Task: estimate the DFT-PBEsol result for the (111) surface of L12 ScAl3 (space group Pm-3m) (7.1 Å film).
Answer: average DOS within approximately ±0.2 eV of the Fermi level 0.569 states/eV per atom

Q: What does DFT (LDA) give for a neutral W vacancy defect (VW) (next to 5 S and 1 Se) in W₃S₄Se₂ (space group Cm, monoclinic) (27-site supercell, all Δμ = 0 relative to the elemental phases) (remark: doubtful: it includes the strain energy of another functional's geometry)?
A: The E_form is 6.5 eV.

Task: estimate the PET-OMat-S (machine-learned potential) result for a (100)-oriented LaNiSi surface (space group I4₁md, tetragonal) (10.5 Å slab).
Answer: surface energy γ 1.1 J m⁻²

Q: What does DFT-PBE give for neutral C in an interstitial position (Cᵢ) in tungsten mononitride (space group P6₃mc, hexagonal) (supercell of 36 atoms, under tungsten-rich conditions) (remark: doubtful: it includes the strain energy of another functional's geometry)?
A: The E_form is 1.6 eV.

Q: What does DFT-HSE06 give for N replacing O (NO) (site 3 of 3) in ordered Ge₀.₂₅Si₀.₇₅O₂ (space group Cmmm, orthorhombic) (1/32 substitution)?
A: The calculated largest Eg near the Fermi energy is 3.150 eV, the calculated energy gap between occupied and unoccupied states is 2.788 eV, the net spin magnetization integrated over the cell is 1 μB and the maximum local spin moment is 0.613 μB.

Task: estimate the DFT (LDA) result for a neutral Ni-on-Sn antisite in Ni4AuCuSn2 (space group R-3m) (32-atom cell).
Answer: average DOS within approximately ±0.4 eV of the Fermi level 0.685 states/eV per atom

Q: What does DFT-PBEsol give for a (001)-oriented RuNiSi₂ surface (space group P2₁, monoclinic) (9.1 Å slab)?
A: The mean distance to the closest neighbouring atom is 2.352 Å, the height difference between the highest and lowest nuclei in the film is 7.540 Å and the shortest interatomic distance is 2.330 Å.

Task: estimate the PET-OMat-S (machine-learned potential) result for Hf replacing Ta (HfTa) (6-fold site) in Ta₂NbN₃ (space group P6̄2c, hexagonal) (1/12 substitution).
Answer: substitution energy E_sub -1.2 eV

Task: estimate the PET-MAD-S 1.6 (machine-learned potential) result for a (112̄0)-oriented PdZnAl₄ surface (space group R3̄m, rhombohedral) (4.2 Å slab).
Answer: surface energy γ 1.3 J m⁻²

Q: What does DFT-PBEsol give for a neutral Sb vacancy defect (VSb) in aluminium antimonide (space group I4̄m2, tetragonal) (54-atom simulation cell, +1.6% equibiaxial strain parallel to (001))?
A: The average outward movement of the atoms coordinating the defect site is -0.257 Å and the maximum host-atom displacement Δr_max is 0.273 Å.

Task: estimate the DFT-PBE result for the (11-20) surface of Al2CS (space group R3m) (5.2 Å film).
Answer: mean distance to the closest neighbouring atom 2.008 Å, height difference between the highest and lowest nuclei in the film 3.828 Å and shortest interatomic distance 1.861 Å

Q: What does HSE06@PBE give for a (100)-oriented KMgBi surface (space group P4/nmm, tetragonal) (7.3 Å slab)?
A: The CBM depth below vacuum is 3.0 eV.